Simulation summary

Q: What does one-shot HSE06 on r2SCAN+rVV10 orbitals and geometries give for a free-standing (100) film of 6 cation layers cut from polar orthorhombic (Pca21) Hf0.5Zr0.5O2 (polar axis c, Hf and Zr in alternate planes, with 1 HCl taken up on each face per 26 Å² cell) (remark: not checked against measurements; sensitive to the arrangement of H; the k-mesh can miss a band edge)?
A: The ionization potential (IP) on the positive-polarization side is 8.23 eV, the E_vac − E_VBM at the negative polar surface is 8.45 eV, the electron affinity (positive polarization face) is 3.31 eV, the χ (P⁻ surface) is 3.53 eV and the calculated E_g (counting any surface states) is 4.92 eV.

Q: What does r2SCAN+rVV10 give for a slab model of the antipolar orthorhombic Pbca ZrO2 (001) surface (free-standing, 6 cation layers) (indexed on a 10.1 × 5.3 × 5.1 Å cell, at +3% biaxial strain, bare) (remark: not checked against measurements; the k-mesh can miss a band edge)?
A: The mean ionization potential (IP) of the top and bottom surfaces is 7.96 eV, the electron affinity E_vac − E_C (avg. of both sides) is 3.94 eV and the calculated E_g (counting any surface states) is 4.02 eV.

Q: What does r2SCAN+rVV10 give for a free-standing HfO2 slab (parent phase: monoclinic P21/c, orientation: (010), cation layers: 6) (with 2 × (O replaced by 2 F) on each face per 26 Å² cell) (remark: not checked against measurements; the k-mesh can miss a band edge)?
A: The mean ionization potential (IP) of the top and bottom surfaces is 9.16 eV, the electron affinity E_vac − E_C (avg. of both sides) is 4.43 eV and the calculated E_g (counting any surface states) is 4.74 eV.

Task: estimate the one-shot HSE06 on r2SCAN+rVV10 orbitals and geometries result for a freestanding (11-20)-oriented film of wurtzite GaN (P63mc, 3 cation layers thick) (bare) (remark: this method missed its lab check; the k-mesh can miss a band edge).
Answer: IP (bulk VBM, average of both sides) 6.40 eV